Calculated properties

* ordered Sn₀.₅Si₀.₅O₂ (P2₁, monoclinic): GGA-PBE ΔH_f -2.05 eV atom⁻¹
* L11 CoPt (R3̄m, rhombohedral): MACE-MPA-0 (machine-learned potential) incompressibility 237 GPa
* InAlNSb (Pmm2, orthorhombic): RPBE cell volume per atom 22.0 A^3/atom
* InGa₃As₃Sb (Cm, monoclinic), +3% uniaxial strain along [001]: GGA-PBEsol cell volume per atom 26.0 A^3/atom
* CrFeNi2P2 (P-62m), +3% biaxial strain in the (0001) plane, other dimensions held: GGA-PBE avg. NN distance r_NN 2.312 Å, d_min(Cr–first shell) 2.408 Å, longest center-to-vertex distance in the Cr coordination polyhedron 2.747 Å
* cubic Laves phase CaPd₂: r²SCAN cell volume per atom 18.9 A^3/atom
* yttrium scandium aluminum nitride Y₆ScAlN₈ (C2/m, monoclinic), +0.5% biaxial strain in the (001) plane: GGA-PBEsol E_strain 0.728 meV atom⁻¹, average in-plane stress (tensile positive) 1.881 GPa
* Pd₃Cu intermetallic (I4/mmm, tetragonal): EAM (force field) incompressibility 179 GPa
* ordered Zr₀.₇₅Hf₀.₂₅O₂ (P4̄3m, cubic): GGA-PBEsol average ε_∞ 5.555, directionally averaged long-wavelength refractive index 2.357, birefringence Δn (n_e − n_o) 0.000
* Ru₂RhAl intermetallic (P2/m, monoclinic), at 5 GPa: GGA-PBE cell volume per atom 13.7 A^3/atom
* indium gallium aluminum nitride InGaAl₂N₄ (Pm, monoclinic), -1% biaxial strain in the (001) plane: WC hole eff. mass (directional harmonic avg.) 0.550 m0
* In3As2Sb (I-4m2): GGA-PBE cell volume per atom 31.6 A^3/atom
* HfSSe (R3m): PET-OMat-S (machine-learned potential) cell volume per atom 24.7 A^3/atom
* scandium zirconium nickel silicide Sc₂Zr₂Ni₄Si₇ (I4/mmm, tetragonal): GGA-PBE a 12.99 Å, c lattice constant 5.100 Å
* LaTaN₂F₂ (Cmc2₁, orthorhombic), +3.38% shear strain between [001] and [010]: CHGNet 0.3.0 (machine-learned potential) E_strain 1.376 meV atom⁻¹, σ_shear 0.880 GPa
* Fe (I4/mmm), -2.4% biaxial strain in the (110) plane: GGA-PBE a 2.421 Å, c lattice constant 3.592 Å, calculated density 8.819 g/cm^3, avg. NN distance r_NN 2.421 Å, d_min(Fe–first shell) 2.421 Å, longest center-to-vertex distance in the Fe coordination polyhedron 2.510 Å; vs observed: unstrained Fe (bc cubic, Im-3m): density 7.86 g/cm³ (293 K)